Calculated properties

| Crystal | Symmetry | System | Method | Result |
|---|---|---|---|---|
| Zr2SrKF11 | Immm | - | DFT-r2SCAN | E_hull (compound itself excluded from the hull) 25 meV/atom |
| FeLiK2I6 | P2_1/c | - | r2SCAN+rVV10 | V/N 34.9 Å³ per atom |
| WAlSr2O6 | I4/mmm | - | r2SCAN+U | calculated density 6.84 g/cm³; E_hull (compound itself excluded from the hull) 14 meV/atom |
| silver tetrachloropalladate | P2_1/c | - | DFT-HSE06 | calculated band-gap energy 2.05 eV |
| Fe2V4O13 | P4/m | - | DFT-r2SCAN | calculated direct gap E_g^dir 2.21 eV |
| Sc2Cl3 | C2/m | gap: HSE06, wavelength: 589, thickness: 500 | r2SCAN+rVV10 with independent particles and HSE06's gap | independent-particle electronic dielectric constant 8.16 |
| cristobalite-type BPO4 | I-4 | gap: G0W0 | the Bethe-Salpeter equation (on r2SCAN's bands, from G0W0's gap) | calculated first bright exciton energy (based on the G0W0 gap) 10.81 eV |
| rock-salt SrO | Fm-3m | - | diffusion Monte Carlo on cohesion (with LDA's fixed nodes, against r2SCAN+rVV10) | DMC correction to E_coh -0.26 eV per atom |
| Ag2Cu3Ru2Gd12 | Imm2 | temperature: 800 | PET-OMat | average linear CTE (300–800 K, MD with a universal MLIP) 13.9 ppm/K |
| ZnHgGeS4 | P-42c | - | DFT-HSE06 | magnetic moment 0.00 μB per atom |
| GaCu2I5 | C2 | - | HSE06+D3 | calculated band-gap energy 2.47 eV |
| Rh3FeY2 | P6_3/mmc | - | DFT-r2SCAN | magnetic moment 0.00 μB per atom |